compound	case	functional	remark	electric quadrupole coupling constant C_Q of the O-17 nucleus [MHz]	quadrupolar asymmetry parameter η_Q
a-InGaZnO4	O atom (bonded to 1 In and 2 Ga; 2.27 Å from the defect) at an O vacancy holding one H (charge -1; as H on metal; the missing O was bonded to 3 In and 1 Ga; nearest metals Ga at 2.0 Å, Ga at 2.2 Å, In at 2.3 Å, In at 2.3 Å and In at 2.9 Å)	DFT-r2SCAN	such values missed their lab check; a learned potential made the glass; metals trap two of the electrons, and in HSE06 such forms are almost never as stable as charge +1; includes a lasting rearrangement of the glass; the sign means little, as η is near 1	4.14	1